Calculated properties

We ran r²SCAN on tetragonal Cu6NbO8 in No. 97 and found that its volume per atom is 12.7 A^3/atom.
When a (105)-oriented surface of tetragonal La2Co2O3S2 in No. 139 is calculated with r²SCAN, the surface energy γ is 0.79 J m-2.
We ran r2SCAN, harmonic on Si(CN2)2 in Pn-3m and found that its frequency of the lowest-lying optic mode at the Brillouin-zone centre (r²SCAN, imaginary taken as negative) is -65 cm⁻¹, its r2SCAN wavenumber of the highest optical mode at Γ excluding the non-analytical term is 2460 cm⁻¹, its lowest r2SCAN phonon frequency at zone-boundary points q = G/2 (negative if imaginary) is -60 cm⁻¹, its most negative vibrational frequency with the r2SCAN meta-GGA (0 if all frequencies are real) is -65 cm⁻¹ and its maximum phonon frequency (r2SCAN) is 2478 cm⁻¹.
When tetragonal Cs2CuMnCl6 in No. 139 is calculated with r²SCAN, the calculated band gap is 0.28 eV.